Calculated properties

NbO$_{5}$Ta (Pm), (001) biaxial strain, ε = +3% | GGA-PBE (remark: doubtful) | electron effective mass m* 0.44 m0
tetragonal O$_{3}$PbTi (P4mm), +1.5% uniaxial deformation along [001] | GGA-PBEsol (remark: doubtful) | electron effective mass m* 0.86 m0
YScNb2O8 (P2), +1.5% biaxial strain in the (001) plane | rev-vdW-DF2 | electron effective mass m* 2.77 m0
Ge$_{5}$N$_{8}$Si (I-4) | GGA-PBEsol | electron effective mass m* 0.26 m0
orthorhombic tridymite (O$_{2}$Si) (C222$_{1}$), +4.5% uniaxial deformation along [010] | GGA-PBEsol | electron effective mass m* 0.56 m0; vs measured: O2Si (amorphous): electron mass 0.5 m_e (film, tunnelling effective mass, thermally grown thin oxide, Fowler-Nordheim tunnelling)
BaO$_{6}$SrZr$_{2}$ (Amm2) | GGA-PBEsol | electron effective mass m* 0.58 m0
Pb$_{4}$S$_{2}$Te$_{3}$Zn (Cm) | GGA-PBE (remark: doubtful) | electron effective mass m* 0.34 m0
MgO$_{2}$Zn (Pm), (001) in-plane biaxial strain of -2.25%, no out-of-plane cell relaxation | LDA | electron effective mass m* 0.27 m0
In$_{2}$LaO$_{6}$Y (P4/mmm) | r²SCAN | electron effective mass m* 0.71 m0
β-Si3N4 (P63/m), +1.2% uniaxial strain along [1-100] | GFN1-xTB (tight binding) | electron effective mass m* 1.26 m0; vs measured: Si3N4 (amorphous): electron mass 0.5 m_e (film, approximate value)
cubic CaF$_{2}$, (111) biaxial strain, ε = +1% | LDA | electron effective mass m* 0.55 m0
W4Se7Te (Cm), +2.4% biaxial strain in the (100) plane | GFN1-xTB (tight binding) (remark: doubtful) | electron effective mass m* 0.67 m0
O$_{6}$SnTe$_{2}$ (P2$_{1}$/c) | GGA-PBEsol (remark: doubtful) | electron effective mass m* 1.40 m0
rhombohedral ScNaF4 (R-3m, no. 166), +1.6% strain applied along the [0001] axis | GLLB-SC (remark: doubtful) | electron effective mass m* 8.22 m0
Cd$_{2}$F$_{6}$Hg (P-3m1) | rSCAN | electron effective mass m* 0.42 m0
NbVO5 (Cm) | mBJ (remark: doubtful) | electron effective mass m* 3.38 m0
monoclinic AlGaO$_{3}$ (C2/m) | GGA-PBEsol | electron effective mass m* 0.31 m0
MgO$_{3}$Ti (C2/m), (001) in-plane biaxial strain of +3%, no out-of-plane cell relaxation | GGA-PBE | electron effective mass m* 4.56 m0
As$_{2}$GeK$_{2}$ (Ibam), (001) biaxial strain, ε = +1% | GGA-PBEsol | electron effective mass m* 1.07 m0
stannite CdCu$_{2}$SiTe$_{4}$ (I-42m) | GGA-PBEsol (remark: doubtful) | electron effective mass m* 0.05 m0
spinel Al$_{2}$CdO$_{4}$ (Fd-3m) | r2SCAN+D3(BJ) | electron effective mass m* 0.33 m0
S$_{4}$TeZn$_{5}$ (I-4m2), (001) biaxial strain, ε = +1.5% | LAK | electron effective mass m* 0.21 m0
S$_{7}$SeSn$_{4}$ (R3m), (0001) biaxial strain, ε = +3.6% | GGA-PBEsol | electron effective mass m* 0.23 m0
GaO$_{4}$P (I-4) | GGA-PBEsol | electron effective mass m* 0.56 m0